Computed values

r²SCAN predicts that the (101) surface of Co2PtNi2Al5 [P4/mmm] (5.5 Å film) has a net spin moment of 0.25 μB/atom.

BEEF-vdW predicts that the (001) surface of FeCo4Ni8 [C2/m] (10.1 Å film) has a net spin moment of 1.14 μB/atom.

DFT-LDA predicts that a (100) slab of Co2NiRh [I4/mmm, no. 139] (7.1-Å-thick slab) has a net spin moment of 1.29 μB/atom.

GGA-PBEsol gives FeMnNi2 [Pmmm, no. 47] (remark: not the ground state) a net spin moment of 1.22 μB/atom.

r²SCAN+D3(BJ)-ATM predicts that Ti4Cu3Ag3 [Amm2] (remark: not the ground state) has a net spin moment of 0.32 μB/atom.

HISS gives Pd5V [Cmmm, no. 65] a net spin moment of 0.29 μB/atom.

HSEsol gives the (10-10) surface of MnFeSi [P-62m] (5.5 Å film) a net spin moment of 1.95 μB/atom.

r²SCAN+rVV10 gives a two-dimensional crystal of GeMnS4 [C2/m, no. 12] (1L) a net spin moment of 0.50 μB/atom.

WC predicts that a slab cut parallel to the (0001) plane of Ga2Mn2Si (around 10 Å in thickness, indices relative to the ordered structure's axes, outermost Ga exchanged for Pb) has a net spin moment of 0.61 μB/atom.

r²SCAN predicts that As3Fe3Ta2Ti [Amm2, no. 38] (remark: doubtful: it relaxed to a cell whose proportions differ from the given one's by over 8%) has a net spin moment of 0.69 μB/atom.

GGA-PBEsol predicts that Au3Er2RuSn2 [P-4m2, no. 115] has a net spin moment of 0.67 μB/atom.

PBEsol+U+SOC predicts that the (001) surface of TmSb [Fm-3m] (12.2 Å film) (remark: doubtful: the run may have ended in a false, metastable or unconverged electronic or spin state) has a net spin moment of 0.87 μB/atom.

r²SCAN+D3(BJ)-ATM gives a (11-20) slab of BaF6Mo [R-3m, no. 166] (11.2-Å-thick slab) a net spin moment of 0.25 μB/atom.

DFT-LDA gives a sheet of VSnPtSe6 [Cm] (2 layers) a net spin moment of 0.12 μB/atom.

r²SCAN predicts that AgAuCoSn2 [P3m1, no. 156] has a net spin moment of 0.09 μB/atom.

rMS-RPBEl gives a slab cut parallel to the (100) plane of dititanium carbide (around 10 angstroms thick, outermost titanium swapped out for chromium) a net spin moment of 0.45 μB/atom.

GGA-PBEsol gives tetragonal Heusler FeRh2Sn a net spin moment of 0.95 μB/atom. In experiments on it, the saturation moment per atom is 0.76 μB (tetragonally distorted Heusler, from low-field study).

HSE predicts that a slab cut parallel to the (10-10) plane of Bi2PTi6 (around 12 Å in thickness, indices relative to the ordered structure's axes, outermost Ti exchanged for Sc) has a net spin moment of 0.26 μB/atom.

GGA-PBEsol gives Mn2Fe4CoNi5 [Pmm2] a net spin moment of 1.23 μB/atom.

r²SCAN predicts that the (100) surface of USiSe [I4/mmm] (7.7 Å film) has a net spin moment of 0.67 μB/atom.

OFR2 gives Fe3Ga2 [R-3m, no. 166] a net spin moment of 1.28 μB/atom.

HSEsol predicts that Co3Ru [P-3m1, no. 164] has a net spin moment of 1.51 μB/atom.

r²SCAN gives a (10-10) slab of CoCuRu [P-3m1, no. 164] (4.5-Å-thick slab) a net spin moment of 0.53 μB/atom.

GGA-PBEsol gives a (001) slab of Co5Mn6Pt [Immm, no. 71] (12.1-Å-thick slab) a net spin moment of 2.08 μB/atom.

HSE predicts that Al2Co3Ti2 [R3m, no. 160] has a net spin moment of 0.90 μB/atom.

HSE gives a (11-20) slab of As2CoO6 [P-31m, no. 162] (9.6-Å-thick slab) (remark: not the ground state) a net spin moment of 0.33 μB/atom.

r²SCAN predicts that Pb2CrReO6 [Fm-3m] (remark: doubtful) has a net spin moment of 0.10 μB/atom.

r²SCAN predicts that MnSeSn4Te4 [I4, no. 79] has a net spin moment of 0.50 μB/atom.

r²SCAN predicts that lead iron tantalate [I4/m, no. 87] (remark: not the ground state) has a net spin moment of 0.50 μB/atom.

HSE predicts that the (101) surface of CaMnSb2 [P4/nmm] (7.9 Å film) (remark: not the ground state) has a net spin moment of 0.85 μB/atom.

TM gives γ′-Fe3NPt a net spin moment of 1.65 μB/atom. Measurements on it find a saturation moment per atom of 1.58 μB (fcc).

r²SCAN gives a (0001) slab of triiron silicide [P63/mmc, no. 194] (4.1-Å-thick slab) a net spin moment of 1.93 μB/atom.